Crystal; Symmetry; Case; Functional; Remark; IP [eV]; experiment
CdZn2S3; Cc; (010) surface, 11.7 Å film; PBEsol+D3(BJ); -; 6.00; -
tetragonal AlBN2; P-4m2; (100) surface, 9.8 Å film; DFT-PBEsol; -; 5.59; -
Rb2MnHgCl6; Fm-3m; (100) surface, 7.2 Å film; HISS; "not the ground state; doubtful: the run may have ended in a false, metastable or unconverged electronic or spin state"; 6.73; -
HgSe; Pmmn; (100) surface, 6.5 Å film; DFT-PBEsol; -; 5.57; HgSe (F-43m): ionisation energy 5.8 eV (photoelectric threshold)
orthorhombic La2WN4; Fddd; (001) surface, 9.8 Å film; r2SCAN+SOC; -; 5.06; -
anatase TiO2; -; (110) surface, 6.7 Å film; WC; -; 6.54; TiO2 (anatase, I41/amd): ionisation energy 7.3 eV (valence band maximum relative to vacuum)
orthorhombic CaZrO3; Cmcm; (010) surface, 15.5 Å film; HISS; -; 4.28; -
tetragonal CaAl2Se4; I422; (100) surface, 7.4 Å film; HISS; -; 7.21; -
CdZn2O3; I4/mmm; (110) surface, 9.0 Å film; DFT-PBEsol; -; 4.97; -
AgCd2GaS4; I-42m; (100) surface, 11.5 Å film; hybrid DFT (HSE06); -; 6.95; -
monoclinic Zr3Se4Te2; C2/m; nanosheet, 2 layers; DFT (r2SCAN); -; 5.23; -
rhombohedral Te2As2S; R-3m; nanosheet, 3 layers; vdW-DF-cx; -; 4.87; -
monoclinic InAlS3; C2/m; nanosheet, 1 layer; r2SCAN+D3(BJ); -; 7.21; -
orthorhombic Ga3As2Sb; Cmc21; (110) surface, 8.1 Å film; HISS+SOC; -; 5.50; -
orthorhombic Ag2GeS3; Imm2; (100) surface, 7.6 Å film; DFT (r2SCAN); -; 5.84; -
CsHg2GaSe4; I222; (001) surface, 4.6 Å film; HISS; -; 6.36; -
WMoS3Se; C2/m; sheet, 2 layers; rVV10; -; 5.73; -
Pb3S2I2; -; (110)-cut slab, about 12 Å thick (on the ordered crystal's own axes); HSEsol; -; 5.78; -
tetragonal RaAgSF; P4/nmm; (100) surface, 4.3 Å film; TASK; -; 3.75; -
La2AuP2O; C2/m; (110) surface, 11.9 Å film; vdW-DF-C09; -; 2.79; -
monoclinic Ni2Ge3O8; C2/m; (110) surface, 9.8 Å film; vdW-DF2; -; 6.40; -
rhombohedral La2Se3; R-3c; (0001) surface, 13.0 Å film; hybrid DFT (HSE06); -; 7.29; -
VSe2H; -; neutral Se vacancy defect in a sheet, 48-atom cell; DFT (LDA); -; 5.73; -
orthorhombic InCu3O2; Cmce; (110) surface, 11.4 Å film; HISS; -; 4.90; -